DFT results

DFT-HSE06 gives GaBN2 [P3m1, #156] (biaxial ε∥ = +2%, (0001) plane) a mean electron effective mass of 0.36 electron masses.

DFT-r2SCAN gives FrCrS2 [R-3m, #166] a mean electron effective mass of 0.49 electron masses.

r2SCAN+rVV10 gives KFeHf2O6 [Amm2, #38] (remark: not the ground state; doubtful) a mean electron effective mass of 5.05 electron masses.

DFT-PBEsol predicts that cuprite cuprous oxide has a mean electron effective mass of 0.95 electron masses. Measurements on Cu2O (Pn-3m) find an electron mass of 0.98 m_e.

DFT-r2SCAN gives NaYO2 [R-3m] a mean electron effective mass of 0.90 electron masses.

DFT-r2SCAN gives Mg2Hg3Zn2Te7 [R3m, #160] a mean electron effective mass of 0.06 electron masses.

rev-vdW-DF2 gives N3Cl [Cmc21] (at 2 GPa) a mean electron effective mass of 1.28 electron masses.

WC predicts that Ba2PbTiO6 [Fm-3m, #225] has a mean electron effective mass of 0.38 electron masses.

rVV10 gives C4O2S4 [P21/c] a mean electron effective mass of 2.91 electron masses.

DFT-r2SCAN predicts that In3Al2P5 [R3m] (-1% biaxial strain in the (11-20) plane) has a mean electron effective mass of 0.39 electron masses.

DFT (LDA) predicts that PbCdSe2 [P3m1] (at 6 GPa) has a mean electron effective mass of 0.72 electron masses.

vdW-DF-C09 predicts that CsRbPdSi2 [P3m1, #156] has a mean electron effective mass of 0.26 electron masses.